DFT results

According to a mean-field microkinetic model on optB88-vdW//rev-vdW-DF2 (worse than guessing on published processes), thermal ALD of RhAl on Al/Rh-terminated RhAl(110) from Rh(C2H4)2Cp, then Al(CH3)3, then H2 (doses: 10 Pa for 2 s then 100 Pa for 10 s then 100 Pa for 10 s, with 5 s purges) (remark: this model missed its lab check; the model has no sink for the precursor's carbon, so any that stays limits growth; self-limited growth, off the film's composition, with solid C favoured; not yet steady) has a net growth per cycle (GPC) of Al at 100 °C of 0.016 atoms/nm² and a net growth per cycle (GPC) of Rh at 100 °C of 0.32 atoms/nm².
At the a mean-field microkinetic model on rev-vdW-DF2 (worse than guessing on published processes) level, thermal ALD of Al3Sc on Al/Sc-terminated Al3Sc(111) from Sc(N(CH3)2)3, then Al(CH3)3 (doses: 10 Pa for 2 s then 100 Pa for 10 s, with 5 s purges) (remark: this model missed its lab check; growth from the precursor alone may be false; the model has no sink for the precursor's carbon, so any that stays limits growth; saturation is unsure, as dense layers rebuild the surface; no growth of Al3Sc, with solid C favoured; that may be false, as this functional puts deposition too far uphill; not yet steady) shows a net growth per cycle (GPC) of Al at 200 °C of -0.029 atoms/nm², a net growth per cycle (GPC) of Sc at 200 °C of 0.00 atoms/nm², a net growth per cycle (GPC) of Al at 300 °C of 0.00 atoms/nm² and a net growth per cycle (GPC) of Sc at 300 °C of 0.00 atoms/nm².
According to a mean-field microkinetic model on RPBE//rev-vdW-DF2 (worse than guessing on published processes), thermal ALD of CoAl on Al/Co-terminated CoAl(110) from CoCp2, then Al(C2H5)3 (doses: 10 Pa for 2 s then 100 Pa for 10 s, with 5 s purges) (remark: this model missed its lab check; the model has no sink for the precursor's carbon, so any that stays limits growth; no growth of CoAl, with solid C favoured; that may be false, as this functional puts deposition too far uphill) has a net growth per cycle (GPC) of Al at 100 °C of 0.00 atoms/nm², a net growth per cycle (GPC) of Co at 100 °C of 0.00 atoms/nm², a net growth per cycle (GPC) of Al at 200 °C of 0.00 atoms/nm², a net growth per cycle (GPC) of Co at 200 °C of 0.00 atoms/nm², a net growth per cycle (GPC) of Al at 300 °C of 0.00 atoms/nm² and a net growth per cycle (GPC) of Co at 300 °C of 0.00 atoms/nm².
At the a mean-field microkinetic model on rev-vdW-DF2 (worse than guessing on published processes) level, Ru(CO)₅/Al(CH₃)₂Cl/H₂ thermal ALD of RuAl (dosed in that order) on Al-terminated RuAl(100) (doses: 10 Pa for 2 s then 100 Pa for 10 s then 100 Pa for 10 s, with 5 s purges) (remark: this model missed its lab check; growth from the precursor alone may be false; the model has no sink for the precursor's carbon, so any that stays limits growth; no growth of RuAl, with solid C favoured; that may be false, as this functional puts deposition too far uphill; not yet steady) shows a net growth per cycle (GPC) of Al at 200 °C of 0.0098 atoms/nm² and a net growth per cycle (GPC) of Ru at 200 °C of 0.00 atoms/nm².
According to a mean-field microkinetic model on rev-vdW-DF2 (worse than guessing on published processes), thermal ALD of CuAl2 on Al-terminated θ-CuAl2(001) from Cu(P(CH3)3)Cp, then AlH(CH3)2 (doses: 10 Pa for 2 s then 100 Pa for 10 s, with 5 s purges) (remark: this model missed its lab check; the precursor already loosens a ligand as it lands; the model has no sink for the precursor's carbon, so any that stays limits growth; saturation is unsure, as dense layers rebuild the surface; unlimited, CVD-like growth from an endless supply of gas, off the film's composition, with solid C favoured; the amount may depend on the film's assumed reach; the co-reactant alone keeps depositing its own metal) has a net growth per cycle (GPC) of Al at 400 °C of 4.2e+06 atoms/nm² and a net growth per cycle (GPC) of Cu at 400 °C of 30 atoms/nm².
At the a mean-field microkinetic model on rev-vdW-DF2 (worse than guessing on published processes) level, thermal ALD of TiAl on Al-terminated γ-TiAl(110) using sequential pulses of TiBr₄, AlI₃ and H₂ (doses: 10 Pa for 2 s then 100 Pa for 10 s then 100 Pa for 10 s, with 5 s purges) (remark: this model missed its lab check; saturation is unsure, as dense layers rebuild the surface; no growth of TiAl; that may be false, as this functional puts deposition too far uphill) shows a net growth per cycle (GPC) of Al at 100 °C of 0.00 atoms/nm², a net growth per cycle (GPC) of Ti at 100 °C of 0.00 atoms/nm², a net growth per cycle (GPC) of Al at 200 °C of -0.013 atoms/nm² and a net growth per cycle (GPC) of Ti at 200 °C of -0.013 atoms/nm².
At the a mean-field microkinetic model on rev-vdW-DF2 (worse than guessing on published processes) level, thermal ALD of NiAl on Al/Ni-terminated NiAl(110) using NiCl₂ and then AlH(CH₃)₂ (doses: 10 Pa for 2 s then 100 Pa for 10 s, with 5 s purges) (remark: this model missed its lab check; growth from the precursor alone may be false; saturation is unsure, as dense layers rebuild the surface; self-limited growth, off the film's composition, with solid C favoured; growth may be false, as a reactant would probably just condense) shows a net growth per cycle (GPC) of Al at 100 °C of 0.00 atoms/nm², a net growth per cycle (GPC) of Ni at 100 °C of 13 atoms/nm², a net growth per cycle (GPC) of Al at 200 °C of 0.057 atoms/nm² and a net growth per cycle (GPC) of Ni at 200 °C of 12 atoms/nm².
At the a mean-field microkinetic model on r2SCAN+rVV10//rev-vdW-DF2 (worse than guessing on published processes) level, TaF₅/Al(CH₃)₂Cl/H₂ thermal ALD of Al₃Ta (dosed in that order) on Al-terminated Al₃Ta(110) (doses: 10 Pa for 2 s then 100 Pa for 10 s then 100 Pa for 10 s, with 5 s purges) (remark: this model missed its lab check; saturation is unsure, as dense layers rebuild the surface; no growth of Al3Ta, with solid TaC favoured; that may be false, as this functional puts deposition too far uphill; not yet steady) shows a net growth per cycle (GPC) of Al at 100 °C of -0.057 atoms/nm² and a net growth per cycle (GPC) of Ta at 100 °C of 0.034 atoms/nm².